{"formula": "CoTiGe", "sg": "P-62m, No. 189", "case": "-1.2% (11-20) biaxial strain", "experiment": "unstrained CoTiGe (Fe2P type, hexagonal, P-62m): a = 6.222, c = 3.727 Å (X-ray diffraction)", "xc": "PBE", "lattice constant a [Å]": 6.135, "lattice constant c [Å]": 3.712, "density [g/cm³]": 7.304, "mean distance to the nearest neighbour [Å]": 2.453, "shortest distance from Co to its first shell of neighbours [Å]": 2.371, "longest distance from Co to its first shell of neighbours [Å]": 2.997}